At the RPBE level, Ru-doped Σ3 (112)[11̄0] symmetric tilt grain boundary of fcc Cu (Γ = 1/0.63 atoms/nm²) (remark: only its sign in r2SCAN was checked against measurements) shows a Rice-Wang change in cleavage work per impurity atom (negative when embrittling), impurity at its minimum-energy site on either cleaved surface of 0.05 eV.
According to rev-vdW-DF2 on r²SCAN+rVV10 geometries, one Zr atom on free-standing graphene with a divacancy whose 4 rim atoms are replaced by N and O in turn (remark: not checked against measurements; assumes that the spin changes freely; leaving the opening costs more) has a penetration barrier through the sheet from the most stable site of 3.00 eV.
At the PBE0-D3(BJ)//ωB97X-D3(BJ) level, gaseous BCl2(OMe) (name: dichloro(methoxy)borane) (remark: not checked against measurements) shows a vertical ionization energy of 11.15 eV and an adiabatic ionization potential of 10.77 eV.
According to DD-PBE0 on HSE06 geometries, Si on Hf's site next to interstitial N in monoclinic HfO2 (P21/c) (charge 0, spin 1/2, about C1 symmetry, nucleus: Si with 4 O at 1.68 to 1.85 Å and 1 N at 1.87 Å, part of the defect, 1.87 Å from the atom with the most spin) (remark: this charge is never the stable one; the isotropic part lacks core polarization) has a ²⁹Si isotropic hyperfine coupling constant of 32.0 MHz and an anisotropic ²⁹Si hyperfine constant b (A∥ = a + 2b) of 0.60 MHz.